DFT results

Q: What does BEEF-vdW give for Ni2CoSe4(001) surface (C2/m, no. 12) (film thickness 5.3 Å)?
A: The electronic density of states near the Fermi level (within about 0.2 eV) is 0.801 states/eV per atom.

Q: What does PET-OMat-S+D3(BJ) (machine-learned potential) give for Bi2Sb4SeTe8 (Cm, no. 8)?
A: The bulk elastic modulus is 33 GPa.